First-principles data

When a palladium atom occupying a copper lattice site (Pd_Cu) in ZnCu2GeTe4 [I-42m] (25% Pd substitution) is calculated with DFT-r2SCAN, the lattice parameter a is 6.008 Å, the c is 12.17 Å, the ⟨d⟩ from the doped site to its 4 NNs is 2.608 Å and the volume change per atom is 0.979 %. We ran DFT-PBEsol on a neutral He interstitial in TlMnAlF6 [P312] (27-atom cell) and found that its total spin magnetic moment of the cell is 15 Bohr magnetons and its maximum spin magnetic moment on a single atom is 4.354 Bohr magnetons. When a tin atom occupying a tantalum lattice site (Sn_Ta) in CuAl2-type NiTa2 (1 in every 16 substituted) is calculated with DFT-HSE06, the substitutional energy is 0.30 eV. We ran WC on the (11-20) face of Sc2TeSe [P-6m2] (film thickness 9.7 Å) and found that its work function is 3.09 eV. We ran DFT-r2SCAN on the (010) face of RbFrO4 [C2/m] (film thickness 8.5 Å) and found that its surface energy σ is 0.27 J m-2. When the (11-20) face of GaHgSbTe [R3m] (film thickness 4.4 Å) is calculated with DFT-r2SCAN, the ionization potential (IP) is 5.25 eV. We ran DFT-PBEsol on La substituting for Y in Y2HfN3 [I4/mmm] (1 in 10) and found that its density of electronic states g(E) within roughly 0.4 eV on either side of the Fermi level is 0.186 states/eV per atom. When the (10-10) face of AlGa3Ag [P63mc] (film thickness 7.7 Å) is calculated with DFT-HSE06, the work function is 4.04 eV.